4H-silicon carbide, Zn on the C site, 4H, hex. C site, net charge -1, 1 unpaired spin, 1E+20 defects/cc, excl. free-carrier scattering, orientation avg. by HSE06 (partly with r2SCAN force constants) + T-matrix and Boltzmann transport (remark: the same calculation in r2SCAN missed its lab check on dopants that give free carriers; leaves out scattering by the defect's spin or reorientation; rough, as its electronic state depends on the k-points) → lattice thermal conductivity at 300 K with defect scattering from the mass difference only 227 W m⁻¹ K⁻¹